Simulation summary

When Mn2 O3 (C2/m, monoclinic) is calculated with r2SCAN+rVV10, the total magnetic moment per atom is 0.00 μ_B/atom.
We ran r²SCAN on C6 Cd1 Cu3 K1 N6 (P312, trigonal) and found that its total magnetic moment per atom is 0.00 μ_B/atom.
When Cs1 Cu2 Se2 (I4/m, tetragonal) is calculated with r²SCAN, the total magnetic moment per atom is 0.00 μ_B/atom.
When NaNiInF6 (P42nm) is calculated with r2SCAN+U (remark: the magnetic order is undecided), the total magnetic moment per atom is 0.22 μ_B/atom.
We ran r²SCAN on Na2 Pt1 Se2 (Cmc2_1, orthorhombic) and found that its total magnetic moment per atom is 0.00 μ_B/atom.
We ran r2SCAN+U on Cr3 Nb1 O8 (P2_1/c, monoclinic) and found that its total magnetic moment per atom is 0.58 μ_B/atom.
We ran r²SCAN on cubic Laves phase GdIr2 and found that its total magnetic moment per atom is 2.34 μ_B/atom. Experiment gives it a saturation moment per atom of 2.28 μB (cubic Laves).
We ran HSE06 on Cu1 Hf1 O1 P1 (P4/nmm, tetragonal) and found that its total magnetic moment per atom is 0.00 μ_B/atom.
We ran PBE on Ni1 P2 (Pnma, orthorhombic) and found that its total magnetic moment per atom is 0.00 μ_B/atom.
When Na1 Se4 Tl3 (P4/nbm, tetragonal) is calculated with r²SCAN, the total magnetic moment per atom is 0.00 μ_B/atom.
We ran r²SCAN on B1 P2 Ta3 Tc3 (P-62m, hexagonal) and found that its total magnetic moment per atom is 0.00 μ_B/atom.
When Cs2 Mn1 Se2 (Ibam, orthorhombic) is calculated with r2SCAN+rVV10, the total magnetic moment per atom is 0.00 μ_B/atom.
We ran r2SCAN+rVV10 on Bi2 Sr3 Te3 (Pmn2_1, orthorhombic) and found that its total magnetic moment per atom is 0.00 μ_B/atom.
When V3NiH8 (Pm-3m) is calculated with r²SCAN, the total magnetic moment per atom is 0.14 μ_B/atom.
We ran r2SCAN+D4 on Ag1 Bi1 P2 Se6 (R-3, rhombohedral) and found that its total magnetic moment per atom is 0.00 μ_B/atom.
We ran r²SCAN on F2 O11 Te4 (C222_1, orthorhombic) and found that its total magnetic moment per atom is 0.00 μ_B/atom.
When As1 Be2 Na2 P1 (Pmma, orthorhombic) is calculated with HSEsol, the total magnetic moment per atom is 0.00 μ_B/atom.
We ran r2SCAN+rVV10 on CsAgBr2 (Cmcm) and found that its total magnetic moment per atom is 0.00 μ_B/atom.
We ran r²SCAN on RbKMn2P2 (P4mm) and found that its total magnetic moment per atom is 0.00 μ_B/atom.
When B2 F1 Lu1 O4 (Amm2, orthorhombic) is calculated with r²SCAN, the total magnetic moment per atom is 0.00 μ_B/atom.
When Hg1 Se2 Sr1 (Pnma, orthorhombic) is calculated with r2SCAN+rVV10, the total magnetic moment per atom is 0.00 μ_B/atom.
When MnPt(CN)2 (I-4m2) is calculated with r²SCAN, the total magnetic moment per atom is 0.00 μ_B/atom.
When TbPd6Au (Fm-3m) is calculated with r²SCAN (remark: 4f moments left out), the total magnetic moment per atom is 0.00 μ_B/atom.
We ran r²SCAN on Ga1 Ru4 Ta2 Tm1 (P4/mmm, tetragonal) (remark: 4f moments left out) and found that its total magnetic moment per atom is 0.00 μ_B/atom.
We ran r²SCAN on Li4 O7 Os2 (P-1, triclinic) and found that its total magnetic moment per atom is 0.00 μ_B/atom.
When Al1 Ba1 O6 Ru1 Sr1 (F-43m, cubic) is calculated with r²SCAN, the total magnetic moment per atom is 0.00 μ_B/atom.
When Ni7O8 (Fm-3m) is calculated with r2SCAN+U, the total magnetic moment per atom is 0.00 μ_B/atom.
When TiVH4 (R-3m) is calculated with r²SCAN, the total magnetic moment per atom is 0.00 μ_B/atom.
We ran PBE+U on Co1 F4 Li1 (Pnc2, orthorhombic) and found that its total magnetic moment per atom is 0.00 μ_B/atom.
When Ge3 Mn2 O8 (P6_3/mmc, hexagonal) is calculated with r2SCAN+U+rVV10, the total magnetic moment per atom is 0.00 μ_B/atom.
When Ag1 Se1 Tl1 (P-62m, hexagonal) is calculated with PBE, the total magnetic moment per atom is 0.00 μ_B/atom.
When Ba3 Ca1 Cl2 P2 (Cm, monoclinic) is calculated with r2SCAN+rVV10, the total magnetic moment per atom is 0.00 μ_B/atom.